{"formula": "BaRhSO6", "sg": "P312", "xc": "MACE-MPA-0 (machine-learned potential)", "shear modulus (Hill average) [GPa]": 42.42, "Young's modulus (Hill average) [GPa]": 112.0, "elastic constant C11 [GPa]": 211.8, "elastic constant C12 [GPa]": 97.29, "elastic constant C13 [GPa]": 53.62, "elastic constant C33 [GPa]": 140.2}
{"formula": "Li₃NbS₃Se", "sg": "R3m, no. 160", "xc": "PET-OMat-S (machine-learned potential)", "shear modulus (Hill average) [GPa]": 6.59, "Young's modulus (Hill average) [GPa]": 16.46, "elastic constant C11 [GPa]": 18.91, "elastic constant C12 [GPa]": 5.12, "elastic constant C13 [GPa]": 8.75, "elastic constant C33 [GPa]": 15.07}
{"formula": "Mg₃MnN₂O", "sg": "P4/mmm, no. 123", "xc": "CHGNet 0.3.0 (machine-learned potential)", "shear modulus (Hill average) [GPa]": 46.83, "Young's modulus (Hill average) [GPa]": 120.4, "elastic constant C11 [GPa]": 178.8, "elastic constant C12 [GPa]": 61.42, "elastic constant C13 [GPa]": 47.76, "elastic constant C33 [GPa]": 172.8}
{"formula": "CdZn₃SeTe₃", "sg": "Amm2, no. 38", "xc": "PET-OMat-S (machine-learned potential)", "shear modulus (Hill average) [GPa]": 18.24, "Young's modulus (Hill average) [GPa]": 47.69, "Poisson's ratio (Hill average)": 0.307, "longitudinal speed of sound in a polycrystal [km/s]": 3.491, "transverse speed of sound in a polycrystal [km/s]": 1.842, "elastic Debye temperature [K]": 197.9}